{"formula": "Mn1 O1 S6 Y4", "sg": "No. 186", "xc": "r2SCAN meta-GGA", "minimum yttrium–oxygen bond distance d_min [Å]": 2.24, "minimum manganese–sulfur bond distance d_min [Å]": 2.49, "minimum yttrium–sulfur bond distance d_min [Å]": 2.68}
{"formula": "Sc6O", "sg": "P-31m", "xc": "r2SCAN meta-GGA", "minimum scandium–oxygen bond distance d_min [Å]": 2.25}
{"formula": "Ag1 Cl4 Cu2 Rb1", "sg": "No. 23", "xc": "r²SCAN+rVV10", "minimum copper–chlorine bond distance d_min [Å]": 2.13, "minimum silver–chlorine bond distance d_min [Å]": 2.61, "minimum rubidium–chlorine bond distance d_min [Å]": 3.28}
{"formula": "Co4 Ga2 Mn1 V1", "sg": "No. 166", "xc": "r2SCAN meta-GGA", "minimum vanadium–cobalt bond distance d_min [Å]": 2.41, "minimum cobalt–gallium bond distance d_min [Å]": 2.45, "minimum manganese–cobalt bond distance d_min [Å]": 2.50}
{"formula": "In5 Mo1 Zr6", "sg": "No. 10", "xc": "r2SCAN meta-GGA", "minimum zirconium–molybdenum bond distance d_min [Å]": 2.96, "minimum zirconium–indium bond distance d_min [Å]": 3.00, "NN In–In separation [Å]": 3.04}
{"formula": "Rh5 Ru1 Y6", "sg": "No. 65", "xc": "r2SCAN meta-GGA", "minimum yttrium–ruthenium bond distance d_min [Å]": 2.94, "minimum yttrium–rhodium bond distance d_min [Å]": 2.95}
{"formula": "Cd1 Cl8 Mn2 Sr1", "sg": "No. 10", "xc": "r²SCAN+U+rVV10", "minimum manganese–chlorine bond distance d_min [Å]": 2.53, "minimum cadmium–chlorine bond distance d_min [Å]": 2.61, "minimum strontium–chlorine bond distance d_min [Å]": 2.83}
{"formula": "MgCdIn4S8", "sg": "R3m", "xc": "r2SCAN meta-GGA", "minimum cadmium–sulfur bond distance d_min [Å]": 2.50, "minimum indium–sulfur bond distance d_min [Å]": 2.50, "minimum magnesium–sulfur bond distance d_min [Å]": 2.56}
{"formula": "Fe12CoGe3", "sg": "Pm-3m", "xc": "r2SCAN meta-GGA", "NN Fe–Fe separation [Å]": 2.47, "minimum iron–germanium bond distance d_min [Å]": 2.51, "minimum iron–cobalt bond distance d_min [Å]": 2.52}
{"formula": "Cr2 Er1 Si2", "sg": "No. 139", "xc": "r2SCAN meta-GGA", "NN Si–Si separation [Å]": 2.36, "minimum chromium–silicon bond distance d_min [Å]": 2.47, "minimum erbium–silicon bond distance d_min [Å]": 3.03}
{"formula": "Am1 O12 Y6", "sg": "No. 148", "xc": "r2SCAN meta-GGA", "minimum americium–oxygen bond distance d_min [Å]": 2.07, "minimum yttrium–oxygen bond distance d_min [Å]": 2.21}
{"formula": "C6H8GdNO9S", "sg": "No. 2", "xc": "r²SCAN+rVV10", "minimum gadolinium–oxygen bond distance d_min [Å]": 2.34}
{"formula": "Co1 Fe1 Rh2", "sg": "No. 119", "xc": "r2SCAN meta-GGA", "minimum cobalt–rhodium bond distance d_min [Å]": 2.60, "minimum iron–rhodium bond distance d_min [Å]": 2.60}
{"formula": "Er2 S5 Zr1", "sg": "No. 62", "xc": "r2SCAN meta-GGA", "minimum zirconium–sulfur bond distance d_min [Å]": 2.51, "minimum erbium–sulfur bond distance d_min [Å]": 2.77}
{"formula": "PbS", "sg": "Cmcm", "xc": "r²SCAN+rVV10", "minimum lead–sulfur bond distance d_min [Å]": 2.68}
{"formula": "I6 Nb1 Rb2", "sg": "No. 12", "xc": "r²SCAN+rVV10", "minimum niobium–iodine bond distance d_min [Å]": 2.77, "minimum rubidium–iodine bond distance d_min [Å]": 3.70}